Computed values

PbCaS₂ in R3̄m, Se dopant on a S site (Se_S), 1 of 14 replaced
functional: PBEsol
unit cell dimension a: 4.085 Å
unit cell dimension c: 20.30 Å
avg. dopant–NN distance (6 neighbors): 2.956 Å
ΔV/V (per-atom volumes): 0.837 %

ZnMg₃O₄ in Cmmm, neutral Mg vacancy defect (v_Mg) (site 1 of 2), supercell size: 32 atoms
functional: B3LYP
theoretical HOMO-LUMO gap: 0.000 eV
total spin magnetic moment of the cell: 2 μ_B
largest atomic spin magnetic moment: 0.255 μ_B

MoSeTe in P6₃mc, 2D sheet, 3-layer slab
functional: HSE06@PBE
remark: doubtful: the step to a band edge, which was taken from another method's bands, may not hold here
theoretical lowest direct bandgap: 0.736 eV

rutile-type iridium(IV) oxide, neutral O vacancy defect (v_O), 24-atom host supercell, O-rich regime
functional: MACE-MPA-0 (machine-learned potential)
formation enthalpy: 3.86 eV

β-copper tetraiodomercurate(101) slab in I4̄2m, t_film = 5.6 Å
functional: PBE
ionization energy: 5.35 eV

Ge2N2O in Cmc21, (110) surface, 9.8 Å film
functional: PBEsol
ionization energy: 6.62 eV

Mg₄GeSiO₈ in P3m1, neutral O vacancy defect (v_O) (site 4 of 4), 28 atoms per supercell, pure elements as reference
functional: PBE
formation enthalpy: 4.07 eV

fergusonite yttrium orthoniobate in C2/c, neutral O vacancy defect (v_O) (4-fold site), 24 atoms per supercell, pure elements as reference
functional: r²SCAN
formation enthalpy: 6.17 eV

Pb2Si3CGe4 in Cm
functional: PBE
mean nearest-neighbor distance d_NN(Pb): 2.873 Å

GaAlIn₂O₆ in R3, neutral interstitial O (Oᵢ), 40 atoms per supercell, pure elements as reference
functional: PBEsol
formation enthalpy: 2.11 eV

Ge₂SiN₄ in Cc, neutral Ge vacancy defect (v_Ge) (site 2 of 2), supercell size: 28 atoms
functional: PBE
mean outward displacement of first-shell atoms from the defect site: 0.064 Å
maximum host-atom displacement: 0.171 Å

PdPtSi₂ in Pmn2₁, Ga dopant on a Si site (Ga_Si) (site 2 of 2), doped with 6.25% gallium
functional: PBEsol
DOS within ~0.4 eV of E_F: 0.247 states/eV per atom

PdPtTe₄ in P2₁/c
functional: PET-OMAD-S (machine-learned potential)
shear modulus (VRH average): 19.95 GPa
E_Hill: 55.68 GPa
polycrystalline Poisson's ratio ν (Hill average): 0.396
speed of sound (longitudinal, polycrystalline): 3.503 km s⁻¹
isotropic aggregate V_S: 1.455 km s⁻¹
Debye characteristic temperature from elastic data: 170.2 K

SnSiO4 in Cmmm, (010) surface, 12.9 Å film
functional: rev-vdW-DF2
ionization energy: 7.48 eV

NiB (nickel monoboride), (001) thin film, t ≈ 9 Å, outermost B atoms replaced with C
functional: PBEsol
⟨d_NN⟩: 1.879 Å
distance between the outermost atomic planes: 7.244 Å
nearest-neighbour separation between a substitutional atom and the host film: 1.627 Å

ZnHgSeSO₈ in Pm
functional: PW91
V/N: 12.9 Å3/atom

HfZrO₄ (hafnium zirconate) in Pc, (010) surface plane, t_film = 5.2 Å
functional: PBEsol
remark: doubtful: the cells may differ in a second way, such as a distortion that only some of them made, so their differences needn't come from the stated change
electron affinity χ: 3.39 eV

Ni₄Pd in R3̄m
functional: PBE
enthalpy of formation: 0.06 eV per atom

In₂CTe in R3m
functional: WC
remark: doubtful
DOS within ~0.2 eV of E_F: 0.015 states/eV per atom

CaF2-type Ga₂Pt(110) slab, t_film = 4.2 Å
functional: PBEsol
surface energy σ: 1.17 J/m^2

RuCuBaAs₂ in I4̄m2, La dopant on a Ba site (La_Ba), 1 of 5 replaced
functional: rSCAN
remark: doubtful: the average over energy may be far from the value at the Fermi level itself, and can even change the other way
DOS within ~0.4 eV of E_F: 0.741 states/eV per atom

CaCl₂ (calcium dichloride), (111) thin film, with a thickness of about 8 Å
functional: PBE
ionization energy: 7.52 eV

ε-indium(II) selenide in P6̄m2, 2D sheet, 2-layer slab
functional: LDA
ionization energy: 5.86 eV

SrBaO₂, (112̄0) thin film, t_film ≈ 8 Å, surface ∥ parent {110}_cubic, outermost Ba → Mg
functional: HSE06@PBE
ionization energy: 4.97 eV

TiZrSr₂O₆(100) slab in I4/m, t_film = 11.2 Å
functional: B3LYP
ionization energy: 7.22 eV

L10 PtPd
functional: PBE
volumetric mass density: 16.26 g cm⁻³
⟨d_NN⟩: 2.791 Å
mean Pt–neighbor distance (12 nearest neighbors): 2.792 Å
mean Pd–neighbor distance (12 nearest neighbors): 2.792 Å

GaInPAs in I2₁2₁2₁, Cd dopant on an In site (Cd_In), doped with 12.5% cadmium
functional: PBE
theoretical maximum gap around the Fermi energy: 0.270 eV
theoretical HOMO-LUMO gap: 0.000 eV

dolomite-type SrB2SnO6 in R-3, Bi substituting for Sn, 1 in 4
functional: r2SCAN+rVV10
ΔE_sub: 3.27 eV

RuMoN₂(100) slab in Pnnm, t_film = 7.4 Å
functional: LDA
work function Φ: 5.10 eV

GaZnAu in P31m, Cu dopant on an Au site (Cu_Au) (next to 6 Ga and 3 Zn), 1 of 9 replaced
functional: r2SCAN+SOC
remark: doubtful: it includes the strain energy of another functional's geometry
ΔE_sub: 0.27 eV

YSiGeTaO₈ in I4̄m2
functional: MACE-MPA-0 (machine-learned potential)
elastic stiffness coefficient c44: 52.47 GPa
highest zone-center phonon frequency of the computed cell: 859.9 cm^-1
mixing enthalpy with respect to I4̄m2 YSi₂TaO₈ and I4̄m2 YGe₂TaO₈: 6.639 meV per atom
polycrystalline Poisson's ratio ν (Hill average): 0.328
speed of sound (longitudinal, polycrystalline): 6.857 km s⁻¹
isotropic aggregate V_S: 3.473 km s⁻¹

SnHfS₄(110) slab in Imma, t_film = 7.7 Å
functional: PBE
ionization energy: 6.19 eV